Calculated properties

crystal  symmetry  system  theory  remark  result  experiment
rutile-type NiF2  -  -  r2SCAN+rVV10  -  largest spin moment on one atom 1.738 μB  ordered moment 2 μB (rutile, for Ni)
Pb3SnTeSSe2  C2/m  -  PBEsol  doubtful: the cell and its end members may not have kept one structure  energy of mixing from Pb3SnS2Se2 and Pb3SnTe2Se2 in the R-3m structure 24.05 meV/atom  -
Y2Pt4InGe3  C222  Sn substituting for Ge (8-fold site), 1 in 9  r2SCAN  -  substitution energy -0.2 eV  -
Ag2CuInS4  I-4  -  HSE06  -  density of states within about 0.2 eV of the Fermi level 0.615 states/eV per atom  -